DFT results

When Hf4CN3 [Pm-3m] is calculated with LDA, the bulk modulus is 300 GPa.

We ran PET-OMat-S (machine-learned potential) on orthorhombic Ni4CuAuIn6 [No. 71] and found that its bulk modulus is 95 GPa.

When orthorhombic NiIn4 [No. 68] is calculated with MACE-MPA-0 (machine-learned potential) (remark: doubtful: the cell is unstable against strain in DFT), the bulk modulus is 41 GPa.

When monoclinic CdSnSi2O7 [No. 5] is calculated with MACE-MPA-0 (machine-learned potential), the bulk modulus is 146 GPa.

When tetragonal Hf2GeSiO8 [No. 82] is calculated with MACE-MPA-0 (machine-learned potential), the bulk modulus is 223 GPa.

We ran SevenNet-0 (machine-learned potential) on tetragonal Na8IrPtO8 [No. 83] and found that its bulk modulus is 28 GPa.

When Pt2GeSi [Pmn21] is calculated with MACE-MPA-0 (machine-learned potential), the bulk modulus is 171 GPa.

When trigonal Hf3Zr2TiC3N3 [No. 157] is calculated with PET-OMAD-S (machine-learned potential), the bulk modulus is 222 GPa.

When cubic Ga4As3P [No. 215] is calculated with PET-MAD-S 1.6 (machine-learned potential), the bulk modulus is 66 GPa.

We ran PET-OMat-S (machine-learned potential) on cubic Y3ErNi4Sb4 [No. 215] and found that its bulk modulus is 92 GPa.

We ran MACE-MPA-0 (machine-learned potential) on rhombohedral NbSi6C7 [No. 160] and found that its bulk modulus is 204 GPa.

We ran PET-OMAD-S (machine-learned potential) on monoclinic Ta2TiVC4 [No. 12] and found that its bulk modulus is 282 GPa.

We ran PET-OMAD-S+D3(BJ) (machine-learned potential) on rhombohedral In2SeS [No. 160] and found that its bulk modulus is 36 GPa.

We ran Stillinger-Weber (force field) on cubic ZnCd3S4 [No. 215] and found that its bulk modulus is 65 GPa.

We ran r²SCAN+rVV10 on orthorhombic WMoO6 [No. 31] and found that its bulk modulus is 69 GPa.

When monoclinic GaBAl2N2P2 [No. 6] is calculated with PBEsol, the bulk modulus is 142 GPa.

We ran SevenNet-l3i5 (machine-learned potential) on tetragonal HfZrGeSiO8 [No. 82] and found that its bulk modulus is 219 GPa.

When Sn3PbSe4 [Pm-3m] is calculated with PET-OMAD-S (machine-learned potential), the bulk modulus is 49 GPa.

We ran PBEsol on orthorhombic CdHgSTe [No. 25] and found that its bulk modulus is 50 GPa.

When Hf4Ni4Si3Ge [P-43m] is calculated with MACE-MPA-0 (machine-learned potential), the bulk modulus is 159 GPa.

When monoclinic Cd3Hg3Se2STe3 [No. 8] is calculated with PET-OMat-S (machine-learned potential), the bulk modulus is 39 GPa.

We ran Stillinger-Weber (force field) on monoclinic Hg2ZnTe3 [No. 9] and found that its bulk modulus is 46 GPa.

When orthorhombic Cd2HgSTe2 [No. 44] is calculated with Stillinger-Weber (force field), the bulk modulus is 48 GPa.

We ran SevenNet-l3i5 (machine-learned potential) on rhombohedral Sn2Si3Ge5 [No. 160] and found that its bulk modulus is 65 GPa.